Calculations on Ga substituting for Mo in A15 Mo3Pt (Pm-3n) (1 in 24) with DFT-PBEsol yield a D(E) averaged from about 0.4 eV below to about 0.4 eV above EF of 0.958 states/eV per atom. With r2SCAN-L, we obtain for C₄Ta₃Ti₅ (R3m) a D(E) averaged from about 0.4 eV below to about 0.4 eV above EF of 0.658 states/eV per atom. With DFT-PBEsol, we obtain for the point defect Fe_Ni in Hf₃NiSi₃ (C2/m) (site fraction 1/6) a D(E) averaged from about 0.4 eV below to about 0.4 eV above EF of 0.460 states/eV per atom. With r2SCAN+SOC, we obtain for the neutral point defect C_N in CNNb₂Zr₂ (P4mm) (periodic cell with 24 atoms) a D(E) averaged from about 0.4 eV below to about 0.4 eV above EF of 0.637 states/eV per atom. With DFT (r2SCAN), we obtain for AgSi₂SnTe₄ (P2/m) a D(E) averaged from about 0.4 eV below to about 0.4 eV above EF of 0.323 states/eV per atom. Calculations on the point defect Mn_Ir (site 2 of 2) in Al₂CrCuIr₂Zr₂ (P4̄m2) (site fraction 1/8) with DFT-PBEsol yield a D(E) averaged from about 0.4 eV below to about 0.4 eV above EF of 0.499 states/eV per atom, a spin polarization near the Fermi level of -30.63 %, a total magnetic moment per cell of 7.971 μB and a maximum spin magnetic moment on a single atom of 2.085 μB. With hybrid DFT (HSE06), we obtain for Ag₂Ga₆La₄PdPt₇ (I4̄2m) a D(E) averaged from about 0.4 eV below to about 0.4 eV above EF of 0.422 states/eV per atom. Calculations on LuPd₂Si₂ (I4/mmm) with r2SCAN+SOC yield a D(E) averaged from about 0.4 eV below to about 0.4 eV above EF of 0.453 states/eV per atom. With DFT (LDA), we obtain for a neutral Mg vacancy in MgScGa (P31m) (27-atom cell) a D(E) averaged from about 0.4 eV below to about 0.4 eV above EF of 0.524 states/eV per atom. With DFT (r2SCAN), we obtain for the neutral point defect V_Si (site 6 of 6) in C₃GeSi₃Sn (P1) (periodic cell with 32 atoms) a D(E) averaged from about 0.4 eV below to about 0.4 eV above EF of 0.174 states/eV per atom. Calculations on the neutral point defect Fe_Nb (site 1 of 5) in FeNb₁₄W (P4/mmm) (periodic cell with 32 atoms) with r2SCAN+rVV10 yield a D(E) averaged from about 0.4 eV below to about 0.4 eV above EF of 1.049 states/eV per atom. Calculations on a neutral Ir vacancy (11-fold site) in HfIr6Si4 (P-6m2) (33-atom cell) with hybrid DFT (HSE06) yield a D(E) averaged from about 0.4 eV below to about 0.4 eV above EF of 0.228 states/eV per atom.